First-principles data

formula  symmetry  case  theory  formation energy E_f [eV]
La2Pt4ZnGa3  P-4m2, No. 115  neutral Pt vacancy (site 2 of 3), supercell size: 30 atoms, reference: pure elements  PET-OMAD-S (machine-learned potential)  1.82